V2MoCr (space group F-43m) | r²SCAN | reflectance (450 nm): 56 % | reflectance (550 nm): 63 % | reflectance (633 nm): 61 % | reflectance (650 nm): 61 %
PdFeBr4 (space group I-4) | r²SCAN+U+rVV10 | largest spin moment within a sphere: 3.56 μB